Calculated properties

According to PBEsol, HfZrN2 in Pmma has a ρ(300 K) of 14 μΩ·cm.
According to HSE06, AgAl<sub>3</sub>Si<sub>2</sub>Zr<sub>3</sub> in No. 189 has a softest optical mode frequency at q = 0 (negative if unstable) of -50.93 cm-1.
According to r2SCAN, S<sub>2</sub>Sc<sub>2</sub>Se in No. 71 has a d<sub>max</sub> from Sc to its first coordination shell of 2.701 Å.
At the HSE06 level, Ba3Mg2CdO6 in C2 shows a volume per atom of 18 Å³/atom.
At the SOGGA level, BInN<sub>4</sub>Sc<sub>2</sub> in No. 6 shows a directionally averaged hole effective mass (harmonic mean) of 0.716 m₀.
According to r2SCANh, AsGa<sub>3</sub>NP in No. 44 (in the Al<sub>3</sub>NPAs lattice) has a computed bandgap energy of 0.8 eV.
According to PBEsol+D3, F<sub>3</sub>H<sub>2</sub>P in No. 63 (at 0.5 GPa) has a computed bandgap energy of 5.7 eV.
According to PBEsol, AlC<sub>2</sub>Mo<sub>2</sub>Nb in No. 194 has a compression modulus of 237 GPa.